At the B3LYP-D4 (PySCF, basis: jun-cc-pV(Q+d)Z) level, the F2(H3C)Si–OSiF3 species shows a Si–O BDE of 6.315 eV and a ΔE_rxn (with CF radical) of -0.917 eV.
At the B3LYP-D4 (Psi4) level, the (HO)3Si–OSiH3 species shows a Si–O BDE of 5.846 eV and a F-atom reaction energy of -0.986 eV.